Q: What does BEEF-vdW give for ordered Sr0.5Ca0.5NbB4 (Immm)?
A: The density of states N(E) averaged over approximately E_F ± 0.4 eV is 0.282 states/eV per atom.

Q: What does DFT-r2SCAN give for SrTaP2O8 (C2/m) (-1% biaxial strain in the (001) plane)?
A: The density of states N(E) averaged over approximately E_F ± 0.4 eV is 0.299 states/eV per atom, the strain energy E_s is 0.839 meV atom⁻¹ and the mean in-plane stress σ_∥ (positive = tensile) is -1.003 GPa.

Q: What does DFT (LDA) give for ZrTi2Os3 (P-3m1)?
A: The density of states N(E) averaged over approximately E_F ± 0.4 eV is 0.247 states/eV per atom and the excess enthalpy over a mechanical mixture of Pm-3m TiOs and Pm-3m ZrOs is 50.66 meV atom⁻¹.

Q: What does HSE03 give for Cs2ZnF5 (P4/mmm)?
A: The density of states N(E) averaged over approximately E_F ± 0.4 eV is 0.479 states/eV per atom.

Task: estimate the vdW-DF-cx result for Nb3CuAu2Zn6 (Cmmm).
Answer: density of states N(E) averaged over approximately E_F ± 0.4 eV 0.410 states/eV per atom

Q: What does DFT-PBEsol give for ZrSnPt6 (Fm-3m)?
A: The density of states N(E) averaged over approximately E_F ± 0.4 eV is 0.279 states/eV per atom, the shear modulus (VRH average) is 89.76 GPa, the modulus of elasticity (Hill average) is 239.5 GPa, the highest Gamma-point phonon wavenumber of the calculated cell is 183.2 cm-1, the excess enthalpy over a mechanical mixture of Pm-3m ZrPt3 and Pm-3m SnPt3 is 31.49 meV atom⁻¹ and the isotropic Poisson ratio (VRH) is 0.334.

Q: What does DFT-PBEsol give for ordered Hf0.5Zr2.5Rh2Cu (I4mm)?
A: The density of states N(E) averaged over approximately E_F ± 0.4 eV is 0.832 states/eV per atom, the shear modulus (VRH average) is 42.05 GPa, the modulus of elasticity (Hill average) is 116.2 GPa, the highest Gamma-point phonon wavenumber of the calculated cell is 213.6 cm-1, the excess enthalpy over a mechanical mixture of P4/mmm Hf3Rh2Cu and P4/mmm Zr3Rh2Cu is 2.686 meV atom⁻¹ and the isotropic Poisson ratio (VRH) is 0.382.

Task: estimate the DFT-HSE06 result for La2Cu (Pnnm) (remark: doubtful: it relaxed to a cell whose proportions differ from the given one's by over 8%).
Answer: density of states N(E) averaged over approximately E_F ± 0.4 eV 1.139 states/eV per atom and highest Gamma-point phonon wavenumber of the calculated cell 158.4 cm-1

Task: estimate the DFT-HSE06 result for Sr2CoIrIn4 (Amm2).
Answer: density of states N(E) averaged over approximately E_F ± 0.4 eV 0.507 states/eV per atom, highest Gamma-point phonon wavenumber of the calculated cell 172.7 cm-1 and excess enthalpy over a mechanical mixture of Cmcm SrIrIn2 and Cmcm SrCoIn2 5.784 meV atom⁻¹

Q: What does r2SCAN-L give for Ta2HfSi3C6 (P3m1)?
A: The density of states N(E) averaged over approximately E_F ± 0.4 eV is 0.301 states/eV per atom.

Q: What does DFT-PBEsol give for SrEuAu2P2 (Imm2)?
A: The density of states N(E) averaged over approximately E_F ± 0.4 eV is 1.284 states/eV per atom, the spin polarization near E_F is 87.66 % and the highest spin moment of any atom is 6.808 μB.

Q: What does TM give for Ta2NbVS8 (Pmm2)?
A: The density of states N(E) averaged over approximately E_F ± 0.4 eV is 0.515 states/eV per atom, the spin polarization near E_F is -9.35 % and the highest spin moment of any atom is 1.156 μB.

Q: What does optB86b-vdW give for HfNbVN3 (P312)?
A: The density of states N(E) averaged over approximately E_F ± 0.4 eV is 0.468 states/eV per atom, the spin polarization near E_F is -13.75 % and the highest spin moment of any atom is 0.797 μB.

Q: What does DFT-PBEsol give for Ca2MgIn3Zn4 (C222)?
A: The density of states N(E) averaged over approximately E_F ± 0.4 eV is 0.411 states/eV per atom, the shear modulus (VRH average) is 25.53 GPa, the modulus of elasticity (Hill average) is 66.11 GPa, the highest Gamma-point phonon wavenumber of the calculated cell is 253.0 cm-1, the isotropic Poisson ratio (VRH) is 0.294 and the polycrystalline longitudinal sound velocity is 4.019 km s⁻¹.

Task: estimate the mTASK result for Ru3RhSn8 (P422) (+2% biaxial strain in the (100) plane, other dimensions held).
Answer: density of states N(E) averaged over approximately E_F ± 0.4 eV 0.493 states/eV per atom

Task: estimate the vdW-DF3-opt1 result for MoRh2Cu (I4/mmm).
Answer: density of states N(E) averaged over approximately E_F ± 0.4 eV 0.647 states/eV per atom

Task: estimate the DFT-HSE06 result for Hf2AlSiGe (Cm).
Answer: density of states N(E) averaged over approximately E_F ± 0.4 eV 0.325 states/eV per atom, highest Gamma-point phonon wavenumber of the calculated cell 427.9 cm-1 and excess enthalpy over a mechanical mixture of Immm Hf2AlSi2 and Immm Hf2AlGe2 4.733 meV atom⁻¹

Task: estimate the DFT-PBEsol result for Pd3Pt5 (Amm2).
Answer: density of states N(E) averaged over approximately E_F ± 0.4 eV 1.674 states/eV per atom, shear modulus (VRH average) 60.07 GPa, modulus of elasticity (Hill average) 167.0 GPa, highest Gamma-point phonon wavenumber of the calculated cell 221.5 cm-1, isotropic Poisson ratio (VRH) 0.390 and polycrystalline longitudinal sound velocity 4.299 km s⁻¹

Q: What does DFT-PBEsol give for TaMoC2 (P-6) (on the lattice of TaNbC2)?
A: The density of states N(E) averaged over approximately E_F ± 0.4 eV is 0.401 states/eV per atom.

Task: estimate the DFT-PBEsol result for Ir6Cd3AlGa2 (Cmmm).
Answer: density of states N(E) averaged over approximately E_F ± 0.4 eV 0.455 states/eV per atom, shear modulus (VRH average) 78.85 GPa, modulus of elasticity (Hill average) 210.2 GPa, highest Gamma-point phonon wavenumber of the calculated cell 336.4 cm-1, excess enthalpy over a mechanical mixture of P4/mmm Ir2CdAl and P4/mmm Ir2CdGa 0.487 meV atom⁻¹ and isotropic Poisson ratio (VRH) 0.333

Task: estimate the DFT-PBEsol result for Hf3MoSi2 (P2/m) (remark: doubtful: the average over energy may be far from the value at the Fermi level itself, and can even change the other way).
Answer: density of states N(E) averaged over approximately E_F ± 0.4 eV 0.568 states/eV per atom

Q: What does DFT-r2SCAN give for Y3ScAg6 (Amm2)?
A: The density of states N(E) averaged over approximately E_F ± 0.4 eV is 0.613 states/eV per atom, the highest Gamma-point phonon wavenumber of the calculated cell is 185.4 cm-1 and the excess enthalpy over a mechanical mixture of I4/mmm Sc2Ag3 and I4/mmm Y2Ag3 is 9.954 meV atom⁻¹.

Q: What does WC give for CoSn2 (I4/mcm)?
A: The density of states N(E) averaged over approximately E_F ± 0.4 eV is 0.582 states/eV per atom.

Task: estimate the DFT-r2SCAN result for Zr2ScPt3Pd3In3 (Imm2).
Answer: density of states N(E) averaged over approximately E_F ± 0.4 eV 0.517 states/eV per atom and highest Gamma-point phonon wavenumber of the calculated cell 214.8 cm-1